Calculated properties

nitrogen-vacancy–hydrogen complex near the interface of Si3N4-capped polar GaN, 5.1 Å deep in a-Si3N4 on Ga-face GaN (0001), interface 1 / HSE06 (remark: one site in one model; shallow levels aren't counted; the passivant doesn't stay bonded at the defect; includes a wider rearrangement of the stack; its rebonding leaves an atom further out short of a bond; its depth differs with its charge) / stable charge state at the VBM of GaN 2 e / equilibrium charge state with E_F at the conduction band edge of GaN 0.00 e
nitrogen dangling bond with three Ga neighbours plus an added F atom, near the interface of an Al2SiO5 on GaN(0001) stack, interface 2 (Al2SiO5 on N-polar GaN(000-1)), 1.2 Å into the GaN / HISS (remark: one site in one model; shallow levels aren't counted; a lower structure may be missing; the passivant doesn't stay bonded at the defect; the defect moves or rebonds away from this site; the carrier is trapped on other atoms nearby; its depth differs with its charge) / stable charge state at the VBM of GaN 2 e / equilibrium charge state with E_F at the conduction band edge of GaN -2 e
interstitial O near the Al2O3/GaN(0001) interface, 0.2 Å into the amorphous Al2O3 from interface 2, the N face, (000-1), of GaN against Al2O3, bonded to 3 Al at charge 0, bonded to 4 Al at charge -2 / HSE06 (remark: one site in one model; shallow levels aren't counted; the defect moves or rebonds away from this site; its depth differs with its charge) / stable charge state at the VBM of GaN 0.00 e / equilibrium charge state with E_F at the conduction band edge of GaN -2 e
S substituted for the threefold-coordinated N of a dangling bond backed by three Ga, near the interface of SiO2 with the polar faces of GaN, interface 2 (SiO2 on N-polar GaN(000-1)), 1.1 Å into the GaN / HSE06 (remark: one site in one model; shallow levels aren't counted; the defect moves or rebonds away from this site) / stable charge state at the VBM of GaN 2 e / equilibrium charge state with E_F at the conduction band edge of GaN 0.00 e